With HSE06, we obtain for the neutral Ta_Mo defect (site 1 of 7) in Ta₂Mo₁₃ (P-1) (calculated in a cell of 30 atoms) a DOS near E_F (about ±0.4 eV) of 0.396 states/eV per atom.

Calculations on the (100) surface of Sc₄SiPS₂ (I-4m2) (7.9 Å slab) with r²SCAN yield an E_surf of 0.80 J m-2.

With r²SCAN, we obtain for the Ni_Pd defect in Pd₂AgSn (Fm-3m) (with 25% nickel) an average distance from the dopant site to its 8 nearest neighbors of 2.729 Å and a change in cell volume per atom of -3.169 %.

With HISS+SOC, we obtain for Ba₂Bi₂S₅ (C2/m) an electron effective mass m* of 0.37 m_0.

Calculations on the (010) surface of TiCo₆Al₅ (Cmmm) (6.0 Å slab) with LDA yield a work function Φ of 4.96 eV.

Calculations on the H_O defect (site 4 of 4) in BaPbZr₂O₆ (Cm) (1 out of 18) with MACE-MPA-0+D3(BJ) (machine-learned potential) (remark: doubtful) yield a substitution energy of 4.24 eV.

With HSE06, we obtain for FrNa2Li2CuP2 (C2/m) a mean bond length at the Cu site for 2-fold coordination of 2.227 Å and a mean bond length at the Li site for 2-fold coordination of 2.403 Å.

Calculations on a free-standing 2D crystal of silicon monosulfide (Cmc2₁) (number of layers: 4) with HISS (remark: doubtful: the cells may differ in a second way, such as a distortion that only some of them made, so their differences needn't come from the stated change) yield a calculated direct gap E_g,dir of 1.174 eV.

Calculations on the (10-10) surface of ScTiIr (P-62m) (9.4 Å slab) with LDA yield a DOS near E_F (about ±0.2 eV) of 1.319 states/eV per atom.

With r2SCAN+rVV10, we obtain for a sheet of CdSnSCl2 (Cmcm) (1 layer) a formation energy per atom of -1.00 eV/atom.

Calculations on Al substituting for Mn in RbK2Mn2F7 (I4/mmm) (1 in 4) with r²SCAN (remark: not the ground state; doubtful: the moment doesn't fit the electron count, so bands are partly filled on this k-mesh) yield a calculated width of the largest electronic gap close to E_F of 2.076 eV and a calculated HOMO-LUMO energy gap ΔE_HL of 0.000 eV.

Calculations on ZrTiNb₂Ni₄Si₈ (I4mm) with SevenNet-l3i5 (machine-learned potential) yield a formation energy per atom of -0.70 eV/atom.

With PBEsol, we obtain for Pb₂HgSnTe₄ (P2/m) a DOS near E_F (about ±0.4 eV) of 0.306 states/eV per atom.

With r²SCAN, we obtain for the (10-11) surface of CaMg6Zn6 (P6/mmm) (4.2 Å film) an E_surf of 0.92 J m-2.

Calculations on the (11-20) surface of Y₂RhZn₆ (P-3m1) (8.4 Å slab) with HSE06 yield a calculated band gap E_g of 0.00 eV.

Calculations on Ti₄Nb₄Rh (I4/mmm) with r²SCAN yield an a-axis length of 9.730 Å, a c of 3.203 Å, a density ρ of 7.293 g/cm3, an average distance from each atom to its closest neighbor of 2.746 Å and a separation of the closest pair of atoms of 2.709 Å.